At the ωB97M-V/SMD//B3LYP-D4 level, the oxidation of the Si–H bond in the silicon cluster model SiH(SiH3)2–H by aqueous H2O2 (stepwise oxidation mechanism, 3 additional explicit waters, etchant concentration 1 mol/L) (remark: this method missed its lab check) shows a gas-phase electronic term ΔE‡_gas of the Gibbs energy of activation at 25 °C of 77.5 kJ/mol, an implicit solvation term in ΔG‡ (25 °C) of 24.5 kJ/mol, a zero-point vibrational energy (ZPVE) contribution to the Gibbs energy of activation at 25 °C of -4.1 kJ/mol, a thermal enthalpy correction to ΔG‡ (excluding ZPE) at 25 °C of 1.2 kJ/mol and a −TΔS contribution to ΔG‡ at 25 °C of 46.6 kJ/mol.
At the r2SCAN+rVV10 level, a C atom (in C6H16NSi; bonded to H, 2 C and N; one of 2 alike) of reacted SiH3(NiPr2) (split into C6H16NSi (on Ga and O) and H (on Zn)) on bare a-InGaZnO4 surface (at a coverage of 0.86/nm²) (remark: one small patch, and a learned potential made the glass; other products may be lower) shows a carbon–hydrogen bond length of 1.09 angstrom, a r(C-C) of 1.52 angstrom, a carbon–nitrogen bond length of 1.54 angstrom and a vertical position with respect to the top non-H surface atom prior to adsorption of 0.3 angstrom.
According to r2SCAN with HSE06 band edges, a hafnium-for-barium substitution in tetragonal BaTiO3 (P4mm) (each chemical potential set to the energy per atom of the pure element) (remark: the perfect host is probably unstable at 0 K; not checked against measurements) has a defect formation energy at mid-gap of -1.57 eV and a most stable charge state with the Fermi level at midgap of 2 e.
At the r2SCAN+rVV10 level, fluorinated wurtzite ZnO(0001) (5.6 bridging F/nm²) after substitution of 0.9 O/nm² by 2 F each (1.08 nm² slab cell) (remark: a rebuilt layer, which a real surface needn't reach; the polar slab has an unscreened field) shows a highest occupied state of the slab's upper half relative to the vacuum level of -7.00 eV and a local LUMO energy in the slab's upper half (vacuum level as zero) of -5.36 eV.
According to transition-state theory on r2SCAN+rVV10, the reaction Si-Si + H2O → Si-OH + H-Si of one molecule with one Si-Si bond in a-SiO_x with x = 1.5 (simulation cell: Si44O66) (at one 2.42 Å bond picked for a low transition state and for a low product, with the attacked Si bonded to 2 O and 2 Si, and the leaving Si to 2 O and 2 Si at angles of 102°, 111° and 117° to the bond) (remark: not checked against measurements; the glass is a bond-switching model; no tunnelling or back reaction) has a log10 of the frequency factor in s⁻¹ at 25 °C, zero-point term included of 14.9, a decadic logarithm of the rate coefficient in s⁻¹ for a molecule in the site neighbouring the bond at 400 °C of 3.4, a log10 of the reaction rate per bond in s⁻¹ at 400 °C, in equilibrium with the gas at 1 bar of -1.9, a log10 of the frequency factor in s⁻¹ at 400 °C, zero-point term included of 13.5, a decadic logarithm of the rate coefficient in s⁻¹ for a molecule in the site neighbouring the bond at 900 °C of 7.3 and a log10 of the reaction rate per bond in s⁻¹ at 900 °C, in equilibrium with the gas at 1 bar of 1.3.
According to r2SCAN ΔSCF on HSE06+D3(BJ) geometries, a Mo atom (bonded to 6 S at 2.39 Å; 3.1 Å into the monolayer MoS2 from the interface) in a stack of monolayer MoS2 capped with amorphous Al2O3 (remark: atoms' shifts narrowly missed their lab check; one small model of the interface) has a core-level Mo 3d binding-energy shift (relative to the mean line inside the monolayer MoS2) of 0.01 eV.
At the ωB97X-D3(BJ) level, the transition state (TS) for gas-phase formation of W(OB(OSiH3)2)F5 and HF from WF6 and B(OH)(OSiH3)2 (singlet path; second reactant: a molecular model of boron's hydroxyl; surface modeled: silica) shows a d(H–F) of the forming bond of 1.07 angstrom and a Mayer's bond order for the nascent hydrogen-fluorine bond of 0.62.
According to PBE0-D3(BJ)/SMD//B3LYP-D4, the aqueous Si(OH)3-OSi(OH)3 + H2F3⁻ reaction (Si–O cleavage, SiO2 cluster model) (extra explicit waters: 3, etchant: 1 M, mechanism: associative) (remark: this method missed its lab check) has a Gibbs energy change ΔG for forming the prereaction complex from the separated reactants at 25 °C of -8.4 kJ/mol, a ΔG of TS1 for Si-F bond formation at 25 °C with respect to the separate reactants of 32.9 kJ/mol, a ΔG(separated reactants → intermediate adduct) at 25 °C of 17.9 kJ/mol, a G(TS2) − G(separated reactants) for Si–O bond breaking with H transfer at 25 °C of 33.2 kJ/mol and a ΔG of the product complex vs. separated reactants (25 °C) of -18.9 kJ/mol.